[DFT-PBEsol] ScAl3O6 in R3, neutral vacancy on the scandium sublattice (V_Sc), 40-atom simulation cell, with respect to the elemental phases: energy of formation = 12.9 eV
[PET-MAD-S 1.6 (machine-learned potential)] ordered Ba0.5Sr0.5Si2 in I-4m2, neutral vacancy on the strontium sublattice (V_Sr), 30-atom simulation cell, with respect to the elemental phases: energy of formation = 3.3 eV
[SevenNet-l3i5 (machine-learned potential)] ordered Mg0.25Zn0.75O in Amm2, neutral vacancy on the zinc sublattice (V_Zn) (site 1 of 2), 32-atom simulation cell, with respect to the elemental phases: energy of formation = 5.4 eV
[DFT-PBEsol] Bi2FeAlO6 in R3, neutral vacancy on the iron sublattice (V_Fe), 40-atom simulation cell, with respect to the elemental phases (remark: not the ground state): energy of formation = 3.4 eV
[DFT-PBE] WTiSi2 in Imm2, neutral interstitial oxygen atom (O_i), 32-atom simulation cell, with respect to the elemental phases: energy of formation = -0.6 eV
[PET-OMat-S (machine-learned potential)] TaMo3S8 in P-6m2, neutral Ta-on-Mo antisite (site 1 of 2), 36-atom cell, from the pure elements (remark: doubtful: it includes the strain energy of another functional's geometry): energy of formation = -0.4 eV
[SevenNet-l3i5 (machine-learned potential)] orthorhombic PdSe2 in Pbca, neutral vacancy on the palladium sublattice (V_Pd), Se-rich case, periodic cell with 24 atoms (remark: doubtful: it includes the strain energy of another functional's geometry): energy of formation = -0.1 eV
[DFT-PBE] LiAgCl2 in P3m1, neutral chlorine-on-lithium antisite defect (Cl_Li), 36-atom simulation cell, with respect to the elemental phases: energy of formation = 4.1 eV
[DFT-PBEsol] Mg2CdZnTe4 in P1, neutral magnesium-on-zinc antisite defect (Mg_Zn) (site 2 of 2), 32-atom simulation cell, with respect to the elemental phases (remark: doubtful: it includes the strain energy of another functional's geometry): energy of formation = -1.1 eV
[SevenNet-l3i5 (machine-learned potential)] α-BeSO4, neutral native beryllium interstitial (Be_i), 30-atom simulation cell, with respect to the elemental phases: energy of formation = -0.5 eV
[DFT (LDA)] Zn4SnSiO8 in I-4, neutral vacancy on the zinc sublattice (V_Zn), 28-atom simulation cell, with respect to the elemental phases: energy of formation = 6.5 eV
[DFT-PBEsol] Al2NP in R-3m, neutral interstitial oxygen atom (O_i), 28-atom simulation cell, with respect to the elemental phases: energy of formation = -2.8 eV
[DFT-PBEsol] Mo3IrCuAl3 in P3m1, neutral native iridium interstitial (Ir_i), 32-atom simulation cell, with respect to the elemental phases: energy of formation = -2.2 eV
[PBE+D3(BJ)] InGaSSe in P-6m2, neutral Ga vacancy, 32-atom cell, from the pure elements: energy of formation = 3.0 eV
[DFT-PBEsol] TaNiSi in F-43m, neutral Si-on-Ni antisite, 24-atom cell, from the pure elements: energy of formation = 2.3 eV
[PET-OMat-S (machine-learned potential)] Ti4Cr2CN in P-3m1, neutral vacancy on the nitrogen sublattice (V_N), 32-atom simulation cell, with respect to the elemental phases: energy of formation = 3.7 eV